r²SCAN predicts that cubic manganese iron germanide (MnFe₄Ge₃) (Im-3m, #229) (remark: doubtful) has a volume of 12.4 Å³/atom. vdW-DF2 gives the (10-10) face of hexagonal Mg₃RuPd₂Sn₃ intermetallic (P-62m, #189) (film 6.6 angstroms in thickness) a density of states within about 0.2 eV of the Fermi level of 0.564 states/eV per atom. r²SCAN gives S substituting for C (site 3 of 3) in TaNb5C6 (P-3m1) (1 in 24) a lattice constant a of 3.185 Å, a lattice constant c of 15.63 Å, a mean distance from the doped site to its 6 nearest neighbours of 2.485 Å and a change in volume per atom of 1.943 %. SOGGA gives a (110) film of TiTa2Ru4Al (about 9 Å thick, with Ag for the outermost Al) a density of states within about 0.2 eV of the Fermi level of 0.649 states/eV per atom. r²SCAN gives the (100) face of orthorhombic zirconium iridium platinum silicide (Zr₂IrPtSi₂) (Pmn2₁, #31) (film 3.9 angstroms in thickness) a surface energy of 2.33 J/m2. r²SCAN predicts that Pt substituting for Ni (4-fold site) in Ni5B3 (Fmmm) (1 in 20) has a density of states within about 0.4 eV of the Fermi level of 0.487 states/eV per atom. HSE gives triclinic Pt₃Cu₄Sn intermetallic (P-1, #2) a calculated band gap of 0.00 eV. mBEEF predicts that rhombohedral lithium lutetium telluride (LiLuTe₂) (R-3m, #166) (remark: doubtful: it includes the strain energy of another functional's geometry) has an energy of formation of -1.35 eV/atom. mBJ predicts that tetragonal indium aluminum nitride (In₄Al₃N₇) (I-4m2, #119) has a calculated widest gap near the Fermi level of 1.736 eV and a calculated gap between filled and empty levels of 1.736 eV. r²SCAN+D3(BJ) predicts that a neutral arsenic-on-indium antisite (As(In)) (next to 4 P) in orthorhombic In₃Ga₅P₅As₃ (Pmm2, #25) (32-atom cell, μ_i = μ_i(pure element)) has a defect formation energy of 2.35 eV. r²SCAN+D3(BJ)-ATM gives a substitutional zinc impurity at the indium site (Zn(In)) (next to 3 As and 1 P) in monoclinic In₄Ga₃P₃As₄ (Cm, #8) (substituted fraction x = 1/12) a calculated gap between filled and empty levels of 0.000 eV. r²SCAN predicts that a neutral aluminum-on-manganese antisite (Al(Mn)) in hexagonal MnAu₂Al intermetallic (P6₃/mmc, #194) (simulation box of 32 atoms) has a density of states within about 0.4 eV of the Fermi level of 0.257 states/eV per atom, a spin polarisation near the Fermi level of -4.93 %, a net spin moment of the cell of 31.52 μB and a largest spin moment on one atom of 4.443 μB. GGA-PBEsol gives a neutral copper interstitial (Cuᵢ) in tetragonal copper zinc iodide (Cu₂ZnI₄) (P-42m, #111) (simulation box of 28 atoms) a net spin moment of the cell of 0.926 μB and a largest spin moment on one atom of 0.124 μB. rVV10 gives Sn4PtS3Se7 (Cm) a volume of 25.0 Å³/atom. vdW-DF gives BrCl (Cmcm) (remark: doubtful) a mean electron mass of 3.25 m_e. r²SCAN predicts that the (110) face of tetragonal Ni₂CuAl₃ intermetallic (P4/mmm, #123) (film 6.1 angstroms in thickness) has a mean distance to the nearest neighbour of 2.454 Å, a distance between the film's outermost nuclei of 4.237 Å and a shortest distance between two atoms of 2.381 Å. HSE predicts that La4AlIn3Se8 (Cm) has a calculated band gap of 0.47 eV. GGA-PBEsol predicts that a substitutional copper impurity at the zinc site (Cu(Zn)) in chalcopyrite ZnSnAs₂ (I-42d, #122) (substituted fraction x = 1/8) has a substitution energy of 0.72 eV. HSEsol predicts that the (010) surface of RbAgHgSe2 (C2/m) (4.4 Å film) has an ionization energy of 5.60 eV. HSEsol predicts that a (001) film of TiTa2W8 (about 14 Å thick (on the ordered crystal's own axes), with Mo for the outermost W) has a calculated band gap of 0.00 eV. DFT-LDA gives the (11-20) face of trigonal rubidium potassium zinc phosphide (RbKZn₂P₂) (P-3m1, #164) (film 6.1 angstroms in thickness) an electron affinity of 2.71 eV. vdW-DF2 gives Ba2MgBi2 (Ibam) a mean electron mass of 0.41 m_e. MS1 predicts that a substitutional arsenic impurity at the phosphorus site (As(P)) in orthorhombic IrPTe (Pca2₁, #29) (substituted fraction x = 1/8) (remark: doubtful: it includes the strain energy of another functional's geometry) has a substitution energy of 0.17 eV. r²SCAN gives cubic Cr₃Ni intermetallic (Pm-3n, #223) a density of states within about 0.4 eV of the Fermi level of 1.348 states/eV per atom. Hartree-Fock gives monoclinic ordered GaTe₀.₂₅S₀.₇₅ (Cm, #8) a calculated widest gap near the Fermi level of 7.471 eV and a calculated gap between filled and empty levels of 7.471 eV. DFT-LDA gives a substitutional antimony impurity at the germanium site (Sb(Ge)) in tetragonal Na₂CdGeSe₄ (I-4, #82) (substituted fraction x = 1/4) (remark: doubtful: it includes the strain energy of another functional's geometry) a substitution energy of 1.25 eV. OFR2 gives a neutral zinc monovacancy (V(Zn)) (next to 1 Ag, 1 Hf and 12 Zn) in orthorhombic HfAgZn₁₄ intermetallic (Amm2, #38) (32-atom cell, μ_i = μ_i(pure element)) (remark: doubtful: it includes the strain energy of another functional's geometry) a defect formation energy of 0.67 eV. GGA-PBEsol gives a neutral cobalt-on-gallium antisite (Co(Ga)) in tetragonal Y₂Co₂Ga intermetallic (P4/mbm, #127) (30-atom cell, μ_i = μ_i(pure element)) (remark: doubtful: it relaxed to a cell whose proportions differ from the given one's by over 8%) a defect formation energy of 1.65 eV. SevenNet-l3i5 (machine-learned potential) predicts that V substituting for Nb (16-fold site) in Nb (P63/mmc) (1 in 36) has a substitution energy of 1.23 eV. r²SCAN predicts that a neutral hydrogen interstitial (Hᵢ) in rhombohedral CsAcSSe (R3m, #160) (simulation box of 28 atoms) has a largest spin moment on one atom of 0.201 μB. HSE gives a neutral hydrogen interstitial (Hᵢ) in monoclinic potassium ruthenium bromide (K₂RuBr₆) (C2/m, #12) (36-atom cell, μ_i = μ_i(pure element)) (remark: doubtful: it includes the strain energy of another functional's geometry) a defect formation energy of 0.14 eV. r²SCAN gives the (110) surface of Ca3Mg4La (P4/mmm) (13.8 Å film) a surface energy of 0.68 J/m2.